Calculated properties

crystal; symmetry; system; lab value; functional; calculated energy band gap [eV]
O8Sr2W3; C2/m; (010)-plane biaxial strain: -2.4%; -; vdW-DF-cx; 0.0
Al2O7W2; C2/m; -; -; HSE06; 0.0
C11H12FIN4O3; P1; -; -; HSE06+D3(BJ); 3.9
α-quartz SiO2; P3221; -; band gap 8.9 eV (α-quartz); r²SCAN+D3(BJ)-ATM; 6.7